harmonic transition-state theory on RPBE//rev-vdW-DF2 gives the reaction Ru(EtCp)(dmpd)* → Ru(cyclo[C(CH2CH3)CCHCHCH])(dmpd)* + H* on Ru(10-15) precovered with 11.8 H per nm² (1.69 nm² cell, dmpd: 2,4-dimethylpentadienyl) (remark: the barrier may be far too high, as the path may not begin at the reactant's lowest pose; may be too fast, as any rise to the separated fragments isn't counted) a log10 of the reactive sticking probability at 300 °C, assuming no blocking by the layer of -17.8.